| compound | symmetry | theory | worst-axis resistivity scaling figure of merit ρ$_0$ × λ [×10⁻¹⁶ Ω m²] |
|---|---|---|---|
| Mg2MnB6 | Pbam | r²SCAN | 640 |